monoclinic In2NaI2Cl (C2/c, No. 15) by PET-OMat-S (machine-learned potential) => volume 35.7 Å³/atom